Computed values

When a (001)-oriented surface of Nb8W2Mo [C2/m, #12] (12.2 Å thick film) is calculated with DFT (PBEsol), the mean distance to the nearest neighbour is 2.673 Å, the distance between the film's outermost nuclei is 11.07 Å and the shortest distance between two atoms is 2.540 Å.
We ran hybrid DFT (HSE06) on a Pd-for-Pt substitution (Pd(Pt)) (site 2 of 2) in NbPt3 [Pmmn, #59] (1 out of 24) and found that its density of states within about 0.4 eV of the Fermi level is 0.413 states/eV per atom.